{"compound": "orthorhombic hafnium(IV) oxide", "space_group": "#29", "system": "(O_i + Zr_Hf) complex, charge +1, spin 1/2, about C1 symmetry, nucleus: Zr with 8 O at 2.05 to 2.30 Å, part of the defect, 2.2 Å from the atom with the most spin", "method": "DD-PBE0 on HSE06 geometries", "remark": "this charge is never the stable one; the electron may be partly the host's own; the isotropic part lacks core polarization", "⁹¹Zr anisotropic hyperfine coupling constant b (A∥ = a + 2b) [MHz]": 0.36}
{"compound": "near-interface Ga-O bond in amorphous SiO2/β-Ga2O3(-201)", "system": "0.0 Å into the β-Ga2O3 from interface 1, total charge 0, reaction: Ga-O + NH3 → Ga-NH2 + H-O", "method": "r2SCAN+rVV10 + transition-state theory with a kT/h prefactor", "remark": "one path at one site in one model; not checked against measurements", "log10(kf/s⁻¹) with zero-point energy correction at 125 °C": 4.2, "log10(kf/s⁻¹) with zero-point energy correction at 400 °C": 8.0, "common logarithm of the zero-point-corrected back-reaction rate in s⁻¹ at 125 °C": 8.4, "common logarithm of the zero-point-corrected back-reaction rate in s⁻¹ at 400 °C": 10.5}
{"compound": "amorphous In-Ga-Zn-O (In:Ga:Zn = 5:1:3)", "system": "O atom (neighbours Ga at 1.88 Å (which has 3 O), In at 2.05 Å (5 O), In at 2.18 Å (6 O); 2.96 Å from the defect) at an O vacancy (charge 0; the missing O was bonded to 1 In, 1 Ga and 1 Zn; nearest metals Ga at 1.4 Å, Zn at 1.6 Å, In at 2.1 Å, Zn at 3.3 Å and Zn at 3.4 Å), smeared by 1 eV, energy axis anchored to the peak position measured for ZnO", "method": "r2SCAN with a full core hole", "remark": "not checked against measurements; a learned potential made the glass", "X-ray absorption cross-section σ at O K-edge peak 1 of 3 [Mb]": 0.87, "O K-edge XANES peak height (absolute cross section, 2nd of 3 peaks) [Mb]": 0.90, "O K-edge absorption cross section at the 3rd of 3 peaks [Mb]": 0.31}
{"compound": "reaction SiH2SiH2* → 2 SiH2* on Si-terminated Mo3Si(110) precovered with 4.4 Cl per nm²", "system": "surface cell area 1.35 nm²", "method": "harmonic transition-state theory on RPBE//rev-vdW-DF2", "remark": "the barrier may be too high, as the path starts above the reactants' lowest state; no saddle was found on the path", "decadic logarithm of the forward rate coefficient in s⁻¹ at 200 °C": 6.3, "decadic logarithm of the forward rate coefficient in s⁻¹ at 300 °C": 7.6, "decadic logarithm of the forward rate coefficient in s⁻¹ at 400 °C": 8.5, "base-10 logarithm of the per-site reverse rate constant in s⁻¹ at 300 °C and unit coverages": 5.9}
{"compound": "bond-breaking step that turns adsorbed CoH(PF3)2 into adsorbed Co(PF3)2 plus hydrogen adatom on Co/Si-terminated CoSi2(110)", "method": "optB88-vdW//rev-vdW-DF2", "remark": "this method puts whole depositions too far uphill", "energy change of the surface reaction, each species adsorbed on its own [eV]": 0.05}
{"compound": "As substituting for Si at the Σ3 (112)[1-10] symmetric tilt grain boundary in diamond-cubic Si", "system": "charge +1, one solute atom per 1.45 nm²", "method": "DFT-PBEsol", "remark": "not checked against measurements; no finite-size charge correction", "lowest segregation energy, referenced to a substitutional site in bulk Si (negative values favour segregation) [eV]": -0.16}
{"compound": "hydroxylated wurtzite ZnO(0001), with 5.6 bridging OH per nm²", "system": "adsorbed product of the step O-H* + SiH3(NiPr2) → O-SiH3* + HNiPr2, coverage 0.92 per nm²", "method": "r2SCAN on r2SCAN+rVV10 geometries", "remark": "the slab has an unscreened polarization field; the product may have lower forms", "E_vac(with adsorbate) − E_vac(without adsorbate) [eV]": 0.62}
{"compound": "amorphous In-Ga-Zn-O (In:Ga:Zn = 5:1:6)", "system": "O atom (neighbours Ga at 1.85 Å (which has 4 O), Zn at 1.94 Å (4 O), In at 2.14 Å (6 O)), non-defective cell, melt-quench realization 7, spectrum broadened by 1 eV, photon energies calibrated using the experimental ZnO peak", "method": "r2SCAN with half a core hole", "remark": "not checked against measurements; a learned potential made the glass", "X-ray absorption cross-section σ at O K-edge peak 1 of 2 [Mb]": 1.03, "O K-edge XANES peak height (absolute cross section, 2nd of 2 peaks) [Mb]": 1.16}
{"compound": "α-Al2O3(1-102) (hydroxylated, terminal OH: 4.1 nm⁻², bridging OH: 4.1 nm⁻²)", "system": "band of the bend of OH bonded to Al (4 modes per cell) at the reacting site before the step O-H* + HfCl4 → O-HfCl3* + HCl, cell area 1.2 nm²", "method": "r2SCAN+rVV10", "remark": "not checked against measurements", "surface-normal component of the infrared intensity per cell [km/mol]": 75}
{"compound": "the reaction CH2NH* → CH2* + NH* on Al-terminated D023-ZrAl3(110)", "method": "r2SCAN+rVV10//rev-vdW-DF2", "remark": "the same calculation in rev-vdW-DF2 missed its lab check", "activation barrier relative to the adsorbed reactant [eV]": 1.00, "transition-state level on the energy profile, with the gas-phase reactant as zero [eV]": -0.92}
{"compound": "reaction Ru(EtCp)2* → Ru(cyclo[C(CHCH3)CHCHCHCH])(EtCp)* + H* on Al-terminated RuAl(100) precovered with 14.9 Al per nm²", "system": "surface cell area 1.61 nm²", "method": "harmonic transition-state theory on rev-vdW-DF2", "remark": "this method missed its lab check on clean surfaces' barriers; the barrier may be too high, as the path starts above the reactants' lowest state; the layer is metastable; only an estimate, as no saddle converged; may be too fast, as any rise to the separated fragments isn't counted", "decadic logarithm of the forward rate coefficient in s⁻¹ at 200 °C": -6.1, "decadic logarithm of the forward rate coefficient in s⁻¹ at 300 °C": -2.8, "decadic logarithm of the forward rate coefficient in s⁻¹ at 400 °C": -0.5, "log10 γ at 300 °C, γ = reaction probability per gas-surface collision": -12.1}
{"compound": "baddeleyite (zirconium(IV) oxide)", "system": "Se_O defect, 4-fold Zr-coordinated O site, mean distance 2.21 Å, total magnetic moment 0 μB for q = +4 and 1 μB for q = +3, metastable configuration for q = +3", "method": "DFT-HSE06", "remark": "it has rearranged away from the named sites; one charge is never the lowest (negative U); the carrier changes its orbital on the way; the host also self-traps holes; such barriers missed their lab check, and real ones can be far lower", "classical barrier to hole trapping by the defect in charge state +3, from configuration-coordinate curves [eV]": 0.08, "Marcus hole-capture barrier, q = +3 [eV]": 0.09}
{"compound": "surface reaction CH3OH_ads → CH2OH_ads + H_ads on Ir(111) with 3.9 × 10¹⁴ cm⁻² of preadsorbed CO", "system": "surface cell area 1.03 nm²", "method": "rev-vdW-DF2", "remark": "this method missed its lab check on clean surfaces' barriers", "activation barrier relative to the adsorbed reactant [eV]": 0.86, "reverse activation barrier from the separately adsorbed products [eV]": 0.91, "TS energy shift, covered minus clean surface, gas-referenced [eV]": 0.26}
{"compound": "bixbyite In2O3", "space_group": "Ia-3", "system": "C on O's site next to Ti on In's site, charge +2, spin 1/2, on the In site with 6 O at a mean 2.19 Å, about C1 symmetry, nucleus: O with 1 C at 1.37 Å and 1 Ti at 2.00 Å, 1.37 Å from the atom with the most spin", "method": "DFT-HSE06", "¹⁷O Fermi contact term [MHz]": -20.2, "electron–nuclear dipolar coupling constant T for ¹⁷O (A∥ = A_iso + 2T) [MHz]": -30.2, "¹⁷O quadrupolar coupling constant CQ [MHz]": -5.59, "quadrupolar asymmetry parameter ηQ": 0.33, "atomic spin population (Voronoi partitioning) [electrons]": 0.178, "integrated s spin density inside the atomic PAW sphere [electrons]": 0.003}
{"compound": "orthorhombic Cu3Al", "space_group": "#59", "system": "(Va_Cu + O_i) complex, vacant Cu 2b position, lattice parameter a < b", "method": "RPBE + defect scattering theory", "remark": "not checked against measurements", "Δρ0,avg/c in the dilute limit [μΩ cm per at.%]": 11.9}
{"compound": "cubic titanium(IV) carbide", "space_group": "#225", "system": "diffusion of interstitial He, at the energy minimum He displaces one C atom and sits on its lattice site", "method": "r2SCAN + harmonic transition-state theory", "remark": "not checked against measurements; most of the impurity would be trapped at vacancies, so a measured diffusivity would be lower; reaching this path from the most stable site may cost more", "log₁₀ D (D in m²/s) at 100 °C": -23.2, "log₁₀ D (D in m²/s) at 400 °C": -16.4, "log₁₀ D (D in m²/s) at 800 °C": -13.3, "diffusion Ea (local Arrhenius slope, 400 °C) [eV]": 1.12, "common logarithm of the diffusion frequency factor D₀ in m²/s at 400 °C": -8.0}